First-principles data

When Zn2AsPO7 in Cm, monoclinic is calculated with r²SCAN with spin–orbit coupling, the SOC-corrected r2SCAN band gap is 3.36 eV.